Calculated properties

Y4Pd3PtBi4 in No. 215 | PBEsol | density ρ: 9.705 g/cm3 | nearest-neighbor distance averaged over all atoms: 2.861 angstrom | length of lattice vector a: 6.633 angstrom | average Y-site bond length (4 nearest neighbors): 2.872 angstrom
Fr2AgGaF6 in Fm-3m, -1.5% biaxial strain in the (111) plane | PBEsol | computed band gap E_g: 2.5 eV
chalcopyrite CdSnAs2 in I-42d | SOGGA | formation energy per atom: -0.1 eV atom⁻¹; vs experiment: formation enthalpy -0.157 eV/atom
SrAg6F8 in No. 148 | r2SCAN-L | effective mass of electrons: 0.71 m0
ilmenite ZnSnO3, +1.5% biaxial strain in the (0001) plane | PBEsol | strain energy: 5.513 meV/atom | average in-plane stress (σ_xx + σ_yy)/2 (tensile > 0): 5.102 GPa
HfW2O8 in P-3m1, -1.6% biaxial strain in the (0001) plane | rVV10 (remark: without LO-TO splitting) | ω_max(Γ): 1024 cm^-1
Pt4AgTiCu4 in No. 47, -4.5% biaxial strain in the (100) plane | r2SCAN | average volume per atom: 14 A^3/atom
Rb2CuF5 in No. 123 | r2SCAN (remark: not the ground state) | magnetization M: 0.2 Bohr magnetons per atom
La4Pt4Sb3As in No. 44 | HSE06 | formation energy per atom: -1.4 eV atom⁻¹
Zr3Ir6Fe2Co in No. 12 | LDA+SOC | density of electronic states g(E) within roughly 0.4 eV on either side of the Fermi level: 1.046 states/eV per atom | largest atomic spin magnetic moment: 1.664 μB | maximum absolute local orbital moment: 0.123 μB
TaNb3Ga4 in Cm | PBEsol | formation energy per atom: -0.3 eV atom⁻¹
Rb2TlAsO4 in No. 44 | mBEEF (remark: doubtful) | direction-averaged hole mass m_h (harmonic mean): 1.629 m0